AlZn$_{3}$La$_{4}$ [R$\bar{3}$m] | r2SCAN meta-GGA | distance between the nearest lanthanum and zinc atoms: 3.22 Å | distance between the nearest lanthanum and aluminum atoms: 3.28 Å
Sn$_{4}$Pt$_{2}$Ca [Pnma] | r2SCAN meta-GGA | Fermi-level DOS including spin-orbit effects: 0.42 per eV per atom
InSc$_{3}$S [Pm$\bar{3}$m] | r2SCAN meta-GGA | ε$_{2}$ at 3 eV excluding the intraband (Drude) term: 10 | ε$_{2}$ at 5 eV excluding the intraband (Drude) term: 7.2
Bi$_{2}$InLa [P4/mmm] | r2SCAN+rVV10 | n(La 5d) per atom summed over filled states: 2.3 | normalized first moment of the occupied La 5d projected density of states about E$_{F}$: -1.95 eV | n(La 4f) per atom summed over filled states: 0.2 | normalized first moment of the occupied La 4f projected density of states about E$_{F}$: -1.26 eV | n(In 5s) per atom summed over filled states: 1.5 | normalized first moment of the occupied In 5s projected density of states about E$_{F}$: -4.62 eV
C10H6N4O4S2 [P21/c] | r2SCAN+rVV10 | n(N 2p) per atom summed over filled states: 2.6 | centre of gravity of the occupied N 2p states with respect to the top of the valence band: -5.86 eV | n(S 3p) per atom summed over filled states: 3.7 | centre of gravity of the occupied S 3p states with respect to the top of the valence band: -3.74 eV
AgMgSr [Pnma] | r2SCAN meta-GGA | plasma frequency: 3.91 eV | r.m.s. Fermi speed: 5.28 ×10⁵ m/s | figure of merit ρ$_{0λ}$: 18.8 ×10⁻¹⁶ Ω m² | ω$_{p}$,min: 3.33 eV | ω$_{p}$,max: 4.56 eV | resistivity × MFP along the best axis: 14.4 ×10⁻¹⁶ Ω m²
NH4(H2O2)F [Pnma] | r2SCAN+rVV10 | n(N 2p) per atom summed over filled states: 4.2 | centre of gravity of the occupied N 2p states with respect to the top of the valence band: -7.01 eV | n(H 1s) per atom summed over filled states: 0.4 | centre of gravity of the occupied H 1s states with respect to the top of the valence band: -7.14 eV | n(O 2p) per atom summed over filled states: 4.5 | centre of gravity of the occupied O 2p states with respect to the top of the valence band: -3.86 eV
Li$_{2}$VC$_{2}$O$_{6}$ [P2$_{1}$/c] | r2SCAN+U | n-type DOS effective mass: 7.0 m0 | conduction-band effective DOS at room temperature: 4.6e+20 cm^-3 | energy distance to the next-lowest conduction band with the same spin orientation: 0.22 eV | effective hole mass: 11 m0 | hole density-of-states effective mass: 15 m0 | effective density of states in the valence band at room temperature: 1.4e+21 cm^-3
VCsAt$_{3}$ [P6$_{3}$/mmc] | HSE06 hybrid DFT | calculated band gap: 3.46 eV
Bi$_{3}$AlK$_{6}$ [P2$_{1}$/m] | r2SCAN+rVV10 | hull distance: 0.0 meV per atom | cohesive energy: 2.19 eV atom⁻¹ | theoretical density: 3.89 g cm⁻³ | formation energy with SOC: -0.484 eV atom⁻¹
Pd4Ag [Immm] | r2SCAN + SOC | magnetic anisotropy constant K: 0.54 MJ/m³ | magnetocrystalline anisotropy (MCA): 0.064 meV per magnetic atom | μ₀M_spin: 0.15 T
sodium triniobate [Pmmn] | r2SCAN shifted to the HSE06 gap | n$_{a}$(589 nm): 2.03 | refractive index n$_{b}$ at 589 nm: 2.14 | refractive index n$_{c}$ at 589 nm: 2.03
CuCa$_{2}$Si [Amm2] | r2SCAN meta-GGA | distance between the nearest copper and silicon atoms: 2.32 Å | distance between the nearest calcium and copper atoms: 2.95 Å | distance between the nearest calcium and silicon atoms: 2.97 Å
BaBe2(BO3)F3 [P63] | r2SCAN shifted to the HSE06 gap | photon energy hν at the 1 per micron onset of direct absorption: 8.65 eV | calculated energy difference ΔE (absorption onset minus band gap): 0.42 eV | photon energy hν at the 10 per micron onset of direct absorption: 9.77 eV | coefficient of direct absorption for 589 nm light: 0.00 per μm | ideal solar cell efficiency η (thickness L = 0.5 μm, direct absorption): 0.0 %
MgPdPtCu [F-43m] | r2SCAN meta-GGA | volume-normalized absorption cross section of a small nanosphere in water (400–700 nm): 20 μm²/μm³ | volume-normalized absorption cross section of a small nanosphere in water (700–1350 nm): 4.7 μm²/μm³
Ca3Y5 [P4/mmm] | r2SCAN meta-GGA | hyperbolic bandwidth: 0.00 eV | mean ε2 over 800–2500 nm (interband only, no Drude term): 37